Calculated properties

r2SCAN meta-GGA gives triclinic Co1 Fe4 Ni7 (space group P-1, No. 2) an ω_p of 5.99 eV, a square root of the mean-square Fermi velocity of 5.05 ×10⁵ m/s, a figure of merit ρ_0λ of 10.4 ×10⁻¹⁶ Ω m², a ħω_p,min of 5.91 eV, a largest principal plasma frequency of 6.09 eV and a best-axis ρλ of 9.78 ×10⁻¹⁶ Ω m².

r2SCAN+rVV10 gives orthorhombic Au1 H1 S1 (space group Aem2, No. 39) an n-type DOS effective mass of 1.3 mₑ, a CB effective density of states at room temperature of 3.7e+19 cm⁻³, a ΔE to next CB of 0.06 eV, a hole effective mass m_h* of 0.36 mₑ, an effective hole mass for density of states calculations of 0.50 mₑ and an effective density of states at the valence band edge at room temperature of 9e+18 cm⁻³.